{"formula": "amorphous InGaZnO4", "case": "O atom (neighbours Ga at 1.89 Å (which has 4 O), Zn at 2.04 Å (4 O), In at 2.19 Å (5 O), In at 2.36 Å (6 O)), defect-free, quenched sample 1, 1 eV broadening, energy scale calibrated to ZnO's measured peak", "xc": "r2SCAN with half a core hole", "remark": "not checked against measurements; a learned potential made the glass", "peak cross-section of the O K-edge absorption (1st of 4 peaks) [Mb]": 1.06, "peak cross-section of the O K-edge absorption (2nd of 4 peaks) [Mb]": 1.16, "peak cross-section of the O K-edge absorption (3rd of 4 peaks) [Mb]": 1.15, "peak cross-section of the O K-edge absorption (4th of 4 peaks) [Mb]": 0.41}